{"compound": "Zr3SSeTe4", "space_group": "P3m1", "method": "r2SCAN+rVV10", "volume [Å3/atom]": 28.7}
{"compound": "CuInYMg", "space_group": "F-43m, #216", "method": "HSE03", "mean density of states in a window of roughly ±0.2 eV centred on E_F [states/eV per atom]": 0.312, "Fermi-surface average of v_F [10⁵ m/s]": 8.274}
{"compound": "ZnZr2Si2", "space_group": "C2/c, #15", "method": "r2SCAN", "crystal density [g/cm³]": 6.022, "⟨d_NN⟩ [Å]": 2.573, "unit-cell edge length a [Å]": 9.235, "cell parameter along the b axis [Å]": 5.239, "unit-cell edge length c [Å]": 7.156, "interaxial angle β in the conventional cell [degrees]": 104.4}
{"compound": "ZnHg2Cd2S5", "space_group": "R3m, #160", "method": "evGW@r2SCAN", "calculated band gap [eV]": 1.18}
{"compound": "SrAl2SnO6", "space_group": "R-3", "method": "r2SCAN+D3(BJ)", "mean high-frequency relative permittivity": 2.943, "orientationally averaged refractive index in the long-wavelength limit": 1.716, "extraordinary minus ordinary refractive index": -0.084}
{"compound": "vacancy-ordered double perovskite SnCs2Br6", "method": "PBEsol+D3(BJ)-ATM", "remark": "without LO-TO splitting", "highest phonon wavenumber at q = 0 (without LO–TO splitting) [cm^-1]": 211, "experiment": "highest zone-centre phonon 222 cm⁻¹ (298 K, nu3 (t1u) mode)"}
{"compound": "Y2Ni2Cu", "space_group": "Immm", "method": "AM05", "mean density of states in a window of roughly ±0.2 eV centred on E_F [states/eV per atom]": 0.603}
{"compound": "SbAs2P9", "space_group": "P1, #1", "method": "LDA", "mean density of states in a window of roughly ±0.4 eV centred on E_F [states/eV per atom]": 0.229}
{"compound": "Ge5SSeTe3", "space_group": "Cm, #8", "method": "PBEsol", "unit-cell edge length a [Å]": 7.229, "cell parameter along the b axis [Å]": 4.048, "unit-cell edge length c [Å]": 16.52, "crystal density [g/cm³]": 5.936, "⟨d_NN⟩ [Å]": 2.673, "interaxial angle β in the conventional cell [degrees]": 97.33}
{"compound": "CoRhMo2", "space_group": "Pmmm, #47", "system": "+1.2% uniaxial strain parallel to [001]", "method": "SCAN+rVV10", "mean density of states in a window of roughly ±0.2 eV centred on E_F [states/eV per atom]": 0.555, "Fermi-surface average of v_F [10⁵ m/s]": 5.235}
{"compound": "B6P2AsSb3", "space_group": "P3m1", "system": "-0.8% biaxial strain in the (10-10) plane", "method": "HSE06", "calculated minimum direct band gap [eV]": 1.101, "E_strain [meV atom⁻¹]": 2.119, "average in-plane stress (tensile positive) [GPa]": -2.806}
{"compound": "O3-CoNaO2", "method": "PBEsol+U", "hole effective mass (harmonic mean over directions) [m_0]": 3.168}